Computed values

r²SCAN predicts that YZrGe (I4/mmm, #139) has a theoretical band gap Eg of 0.00 eV.

HSE gives thallium magnesium trifluoride fluoroperovskite a theoretical band gap Eg of 5.21 eV.

HSE gives Ba₃Ta₄O₁₂F₂ (R3̄m, #166) a theoretical band gap Eg of 4.79 eV.

r²SCAN gives La₃RuTl (P6₃/m, #176) a theoretical band gap Eg of 0.00 eV.

r²SCAN gives Zr₈In₄CN₃ (P3̄m1, #164) a theoretical band gap Eg of 0.00 eV.

r²SCAN predicts that Ba2VS4 (Pnma) has a theoretical band gap Eg of 0.00 eV.

HSE predicts that Li₂Ni₃AlO₆ (C2, #5) has a theoretical band gap Eg of 2.13 eV.

When Ag2ZnSiS4 (Pc) is measured, the optical gap is 3.28 eV. HSE06+D3 gives Ag2ZnSiS4 (I-4) a theoretical band gap Eg of 2.95 eV.

As measured, AgNbO3 (phase not stated) has a band gap of 2.9 eV. DD-RSH-CAM with spin-orbit coupling predicts that silver niobium oxide (C2/m, #12) has a theoretical band gap Eg of 4.04 eV.

HSEsol gives Mg₂₃HgZn₈Te₃₂ (P4̄2m, #111) a theoretical band gap Eg of 2.62 eV.

HSE06 with spin-orbit coupling predicts that K₂PbIn₂O₆ (Cmcm, #63) has a theoretical band gap Eg of 3.13 eV.

r²SCAN predicts that CaAgGe (C2/m, #12) has a theoretical band gap Eg of 0.00 eV.